Computed values

| compound | space group | system | method | remark | atomic volume [Å³/atom] |
|---|---|---|---|---|---|
| cubic Co2ZnSn | Fm-3m, cubic | +1.6% biaxial strain in the (110) plane | hybrid DFT (HSE06) | doubtful | 15 |